crystal	system	theory	remark	quadrupole coupling C_Q of ¹⁷O [MHz]	field-gradient asymmetry η
amorphous InGaZnO4 of low density (5.24 g/cm³)	O atom (bonded to 2 In and 2 Ga; to 2 In and 1 Ga without the defect; 3.18 Å from the defect) at interstitial H (charge -1; as a hydroxyl; nearest metals Ga at 2.4 Å, Zn at 2.8 Å, In at 2.9 Å, Ga at 3.0 Å and Ga at 3.2 Å)	r²SCAN	such values missed their lab check; a learned potential made the glass; it may ionize in a larger cell; metals trap two of the electrons, and in HSE06 such forms are almost never as stable as charge +1; includes a lasting rearrangement of the glass	3.08	0.63